DFT results

rutile-structured TiO₂ with 2 lanthanum substituted for titanium and 1 missing oxygen atom per 16 formula units, most stable configuration found, cell and ions fully relaxed, P1 symmetry, ideal rutile axes (a ≤ b) | LDA (remark: not checked against measurements; the rutile cell is partly reconstructed; the rutile cell can't hold a distortion that may lower it; the cell is polar, so this may be a frozen ferroelectric's response; undoped rutile TiO2 comes out much too soft; includes local shifts around the defects) | ionic contribution to the polarization based on formal charges 7.3 μC/cm2
(110)-oriented BaTiO₃/BaZrO₃ perovskite superlattice, 1/1 cation-plane stacking, stress-free, P4mm, pseudocubic a ≤ b | PBEsol (remark: not checked against measurements; the cell is polar, so this may be a frozen ferroelectric's response) | ionic contribution to the polarization based on formal charges 17.3 μC/cm2
perovskite (SrTiO₃)_8 containing 1 Sr-site Ca and 1 Ti-site Hf, stress-free P1 structure, one SQS configuration, axes of the pseudocubic cell with a ≤ b ≤ c | r2SCAN+rVV10 (remark: not checked against measurements; the perovskite cell's tilts and polarity may come from its cation order; the cell is polar, so this may be a frozen ferroelectric's response; omits the quantum motion that keeps real SrTiO3 non-polar; includes local shifts around the defects) | ionic contribution to the polarization based on formal charges 14.6 μC/cm2
perovskite SrHfO₃ with 1 Bi and 1 Li both substituting for Sr per 8 formula units, lowest-energy configuration found, zero stress, space group Pm, pseudocubic axes with a ≤ b ≤ c | r2SCAN+rVV10 (remark: not checked against measurements; the cell is polar, so this may be a frozen ferroelectric's response; includes local shifts around the defects) | ionic contribution to the polarization based on formal charges 15.0 μC/cm2
anatase-type TiO₂ with 4 substitutional V and 1 vacancy, all on the Ti sublattice, per 12-formula-unit cell, lowest-energy configuration found, zero stress, space group P1, axes of the ideal anatase cell with a ≤ b | LDA (remark: not checked against measurements; the cell is polar, so this may be a frozen ferroelectric's response; includes local shifts around the defects) | ionic contribution to the polarization based on formal charges 14.5 μC/cm2